Task: estimate the PBEsol result for O4PtZr in I4_1md.
Answer: E_form -1.95 eV/atom

Q: What does MS-B86bl give for B4TiZr in Immm?
A: The E_form is -1.01 eV/atom.

Task: estimate the SevenNet-0 (machine-learned potential) result for CaNi in P63/mmc.
Answer: E_form -0.12 eV/atom

Task: estimate the MACE-MPA-0 (machine-learned potential) result for Cu3RbSSe in P3m1.
Answer: E_form -0.49 eV/atom

Q: What does SevenNet-l3i5 (machine-learned potential) give for HgZnSi2Bi4 in I-4?
A: The E_form is 0.26 eV/atom.

Q: What does LDA give for Na2PbBr4 in Cmmm (remark: doubtful: it includes the strain energy of another functional's geometry)?
A: The E_form is -1.50 eV/atom.

Q: What does r²SCAN give for PPtRu in F-43m?
A: The E_form is -0.54 eV/atom.

Q: What does HSE06 give for Ag3CuNb2 in P-6m2?
A: The E_form is 0.26 eV/atom.

Task: estimate the rev-vdW-DF2 result for GePt2SiTi2 in R3m.
Answer: E_form -0.89 eV/atom

Task: estimate the PBEsol result for MgLaLuSiO6 in R3.
Answer: E_form -3.20 eV/atom

Task: estimate the r2SCAN+D3(BJ) result for ZnTiF6 in Fm-3m.
Answer: E_form -3.26 eV/atom

Q: What does PBEsol+SOC give for AsKP2Zn4 in P4/mmm?
A: The E_form is -0.26 eV/atom.

Q: What does GAM give for Al2CaNiPt2 in Cmmm?
A: The E_form is -0.54 eV/atom.

Q: What does PBEsol give for N2Nb2TiV in Imm2?
A: The E_form is -1.04 eV/atom.

Q: What does MACE-MPA-0 (machine-learned potential) give for FeSi in P6/mmm?
A: The E_form is -0.29 eV/atom.
Experimentally, FeSi (P213) has a formation enthalpy of -78.5 kJ/mol (298 K).

Q: What does r2SCAN+D3(BJ) give for LaO3Tl in P6_3/mmc?
A: The E_form is -2.30 eV/atom.